Simulation summary

* cubic MgSc$_{3}$N (Pm$\bar{3}$m): DFT (r2SCAN) K$_{0}$ 97 GPa
* monoclinic Al$_{2}$PSb (C2/m): LDA (VWN) average DOS within approximately ±0.2 eV of the Fermi level 0.369 states/eV per atom, mean Fermi velocity ⟨v$_{F}$⟩ 8.645 10⁵ m/s
* orthorhombic VW (Cmmm): SOGGA11 volume 15.1 A^3/atom
* TaGeSi (I4mm): TPSS ΔH$_{f}$ -0.35 eV atom⁻¹
* Ba6S5Te (C2/m), +4.5% shear strain between [001] and [010]: DFT (r2SCAN) minimum optical phonon frequency ω$_{min}$ at the Γ point (imaginary modes negative) 60.09 cm^-1, one-third of the trace of the high-frequency dielectric tensor 4.581, mean long-wavelength refractive index 2.140
* tetragonal Zn$_{3}$SnSe$_{4}$ (I$\bar{4}$2m): DFT (PBEsol) hole effective mass m$_{h}$* harmonically averaged over directions 0.609 mₑ
* tetragonal BaSrTa$_{2}$O$_{6}$ (P4/mmm), [001]–[110] shear strain: +3.6%: DFT (PBEsol) dimensionless electron–phonon coupling λ$_{el}$-ph 0.232, conduction-electron mean free path at 300 K 16.04 nm
* hexagonal Mg$_{2}$CdO$_{3}$ (P$\bar{6}$m2): hybrid DFT (HSE06) calculated smallest direct gap 2.621 eV